compound & space group & case & theory & remark & result \\
\hline
monoclinic Zr2AlGe & P21/m, monoclinic & (012) facet & DFT (r2SCAN) & on (012), next to Zr & barrier to splitting adsorbed H2 in r2SCAN 0.14 eV; transition-state energy for splitting H2 in r2SCAN -0.26 eV \\
Mn2AlSi & I4/mmm & (112) surface & DFT (r2SCAN) & on (112), next to Mn & barrier to splitting adsorbed H2 in r2SCAN 0.07 eV; transition-state energy for splitting H2 in r2SCAN -0.06 eV \\
La2WO4(TeO3)2 & C2/c & (100) surface & DFT (r2SCAN) & on (100), next to La and O & barrier to splitting adsorbed H2 in r2SCAN 1.07 eV; barrier to splitting gaseous H2 in r2SCAN 0.974 eV; transition-state energy for splitting H2 in r2SCAN 0.97 eV \\
rhombohedral Ti5CN4 & R-3m, rhombohedral & (10-110) facet & DFT (r2SCAN) & on (1 0 −1 10), next to C and Ti & barrier to splitting adsorbed H2 in r2SCAN 0.64 eV; barrier to splitting gaseous H2 in r2SCAN 0.551 eV; energy of H2's fragments side by side in r2SCAN 0.45 eV; transition-state energy for splitting H2 in r2SCAN 0.55 eV \\
Y2Cu3Si & Pmm2 & (102) surface & DFT (r2SCAN) & on the Cu side of (102), next to Y & barrier to splitting adsorbed H2 in r2SCAN 0.11 eV; transition-state energy for splitting H2 in r2SCAN -0.05 eV \\
tetragonal CaTmIn6 & P4/mmm, tetragonal & (001) facet & DFT (r2SCAN) & on the CaIn side of (001), nearest to In & barrier to splitting adsorbed H2 in r2SCAN 0.62 eV; barrier to splitting gaseous H2 in r2SCAN 0.526 eV; energy of H2's fragments side by side in r2SCAN 0.30 eV; transition-state energy for splitting H2 in r2SCAN 0.53 eV \\
tetragonal Zr3GeO8 & I-42m, tetragonal & (001) facet & DFT (r2SCAN) & on the second side of (001), next to O and Zr & barrier to splitting adsorbed H2 in r2SCAN 0.75 eV; barrier to splitting gaseous H2 in r2SCAN 0.639 eV; energy of H2's fragments side by side in r2SCAN 0.49 eV; transition-state energy for splitting H2 in r2SCAN 0.64 eV \\
orthorhombic Y2CoSn6 & Cmmm, orthorhombic & (010) facet & DFT (r2SCAN) & on the Y side of (010), next to Y & barrier to splitting adsorbed H2 in r2SCAN 0.73 eV; barrier to splitting gaseous H2 in r2SCAN 0.539 eV; energy of H2's fragments side by side in r2SCAN -0.51 eV; transition-state energy for splitting H2 in r2SCAN 0.54 eV \\
orthorhombic Rb2Zn5As4 & Cmcm, orthorhombic & (100) facet & DFT (r2SCAN) & on (100), next to As, Rb and Zn & barrier to splitting adsorbed H2 in r2SCAN 0.83 eV; barrier to splitting gaseous H2 in r2SCAN 0.765 eV; transition-state energy for splitting H2 in r2SCAN 0.76 eV \\
CrSi2-type tantalum digermanide & - & (11-21) facet & DFT (r2SCAN) & on (11−21), next to Ta & barrier to splitting adsorbed H2 in r2SCAN 0.44 eV; transition-state energy for splitting H2 in r2SCAN -0.13 eV \\
ZrGe & Pnma & (210) surface & DFT (r2SCAN) & on (210), next to Zr & barrier to splitting adsorbed H2 in r2SCAN 0.67 eV; barrier to splitting gaseous H2 in r2SCAN 0.333 eV; energy of H2's fragments side by side in r2SCAN 0.20 eV; transition-state energy for splitting H2 in r2SCAN 0.33 eV \\
tetragonal dihafnium nitride & P42/mnm, tetragonal & (110) facet & DFT (r2SCAN) & on (110), next to Hf & barrier to splitting adsorbed H2 in r2SCAN 0.01 eV; energy of H2's fragments side by side in r2SCAN -2.35 eV; transition-state energy for splitting H2 in r2SCAN -0.33 eV \\
tetragonal MgBeTe2 & I-42d, tetragonal & (102) facet & DFT (r2SCAN) & on (102), next to Be and Te & barrier to splitting adsorbed H2 in r2SCAN 1.31 eV; barrier to splitting gaseous H2 in r2SCAN 1.199 eV; energy of H2's fragments side by side in r2SCAN 1.18 eV; transition-state energy for splitting H2 in r2SCAN 1.20 eV \\
cubic Sc3ZrN3 & I-43m, cubic & (100) facet & DFT (r2SCAN) & on (100), next to Zr & barrier to splitting adsorbed H2 in r2SCAN 0.06 eV; transition-state energy for splitting H2 in r2SCAN -0.05 eV \\
Nowotny–Juza lithium zinc arsenide & - & (110) facet & DFT (r2SCAN) & on (110), next to As and Zn & barrier to splitting adsorbed H2 in r2SCAN 1.09 eV; barrier to splitting gaseous H2 in r2SCAN 1.001 eV; transition-state energy for splitting H2 in r2SCAN 1.00 eV \\
orthorhombic Ti3O3N2 & Cmcm, orthorhombic & (110) facet & DFT (r2SCAN) & on (110), next to N and Ti & barrier to splitting adsorbed H2 in r2SCAN 0.73 eV; barrier to splitting gaseous H2 in r2SCAN 0.619 eV; energy of H2's fragments side by side in r2SCAN -0.05 eV; transition-state energy for splitting H2 in r2SCAN 0.62 eV \\
cubic Zr3V3C & Fd-3m, cubic & (111) facet & DFT (r2SCAN) & on the Zr side of (111), next to Zr & barrier to splitting adsorbed H2 in r2SCAN 0.14 eV; transition-state energy for splitting H2 in r2SCAN -0.07 eV \\
Gd2Tl3Sn3 & Pmmm & (001) surface & DFT (r2SCAN) & on the GdSn side of (001), next to Gd and Sn & barrier to splitting adsorbed H2 in r2SCAN 0.78 eV; barrier to splitting gaseous H2 in r2SCAN 0.59 eV; energy of H2's fragments side by side in r2SCAN 0.35 eV; transition-state energy for splitting H2 in r2SCAN 0.59 eV \\